Calculated properties

Within r2SCAN, Ge₃Si₅ (P-43m, cubic) is found to have a formation energy of 0.01 eV per atom.
CrHfN₃Ti (P3m1, trigonal) was studied in PBEsol (remark: not the ground state), where its formation energy equals -1.48 eV per atom.
Within revTPSS, HfLi₂O₆Te (R3, rhombohedral) is found to have a formation energy of -2.19 eV per atom.
Within PBE, PdSeSn (P2₁3, cubic) is found to have a formation energy of -0.47 eV per atom.
Ba₂O₆TiZr (P4/mmm, tetragonal) was studied in vdW-DF-C09 (remark: doubtful: it includes the strain energy of another functional's geometry), where its formation energy equals -3.68 eV per atom.
Within PBEsol, BaO₉Sr₂Zr₃ (P-3m1, trigonal) is found to have a formation energy of -3.34 eV per atom.
Within LAK, CHfNZr (R3m, rhombohedral) is found to have a formation energy of -1.50 eV per atom.
Within MACE-MPA-0 (machine-learned potential), Re3Co5 (Pmm2) is found to have a formation energy of 0.10 eV per atom.
WSnS4 (P2/m) was studied in PBE (remark: doubtful: it includes the strain energy of another functional's geometry), where its formation energy equals -0.41 eV per atom.
Within WC, GeZrTi2O8 (Cmm2) (remark: doubtful: it includes the strain energy of another functional's geometry) is found to have a formation energy of -2.81 eV per atom.
Al₂InN₃ (P-3m1, trigonal) was studied in r2SCAN, where its formation energy equals -0.80 eV per atom.
α-ZrSi (Pnma) was studied in LDA (remark: doubtful: it includes the strain energy of another functional's geometry), where its formation energy equals -1.02 eV per atom. When it is measured, the formation enthalpy is -37 kcal/mol (FeB type, 298 K).
Within SevenNet-0 (machine-learned potential), CoPtCu2 (Pmmm) (remark: doubtful: it relaxed to a cell whose proportions differ from the given one's by over 8%) is found to have a formation energy of 0.00 eV per atom.
Within PBE, HgCdTe2 (P63mc) is found to have a formation energy of -0.30 eV per atom.
GaGeS₄Sc (I-4m2, tetragonal) was studied in PBE, where its formation energy equals -0.79 eV per atom.
NaPbFe2F9 (C2/c) was studied in PBE+U, where its formation energy equals -2.75 eV per atom.
Within BLYP, Ge₄Ni₂PdPt (Pm, monoclinic) (remark: doubtful: it includes the strain energy of another functional's geometry) is found to have a formation energy of -0.16 eV per atom.
PbSSeSn (Amm2, orthorhombic) was studied in rev-vdW-DF2, where its formation energy equals -0.53 eV per atom.
Within PBEsol, Al₂GaNSb₂ (P3m1, trigonal) is found to have a formation energy of 0.11 eV per atom.
Ga₂NP (P3m1, trigonal) was studied in rVV10, where its formation energy equals -0.20 eV per atom.
CPb (P6₃/mmc, hexagonal) was studied in r2SCAN (remark: doubtful: it includes the strain energy of another functional's geometry), where its formation energy equals 1.86 eV per atom.
GaIn2PAs2 (I-4m2) was studied in PBE, where its formation energy equals -0.26 eV per atom.
Within PBE+D3(BJ), SSeW (P3m1, trigonal) is found to have a formation energy of -0.74 eV per atom.
BiKO₆Ru₂ (P4/mmm, tetragonal) was studied in MACE-MPA-0 (machine-learned potential), where its formation energy equals -1.21 eV per atom.